Computed values

formula  space group  functional  remark  result
Cu3PSb  P-6m2  GGA-PBEsol  doubtful: the k-mesh, or the interpolation on it, may be too coarse  DOS within ~0.2 eV of EF 0.590 states/eV per atom
PtPd2NiSi2  P-4m2  GGA-PBEsol  -  average volume per atom 14.5 Å³ per atom
RbMnSb  P4/nmm  PBE+U  -  calculated energy gap 0.95 eV
AuPd4In3  P-6m2  PBE+SOC  doubtful  DOS within ~0.2 eV of EF 0.616 states/eV per atom